With PBEsol on HSE06 geometries, we obtain for Fe on Si's site in α-quartz SiO2 (P3221) (charge -1, spin 5/2, about C2 symmetry, nucleus: Si with 4 O at 1.58 to 1.63 Å, 3.15 Å from the atom with the most spin, mean of 2 alike) a N↑ − N↓ in the atom's Voronoi cell of 0.020 electrons.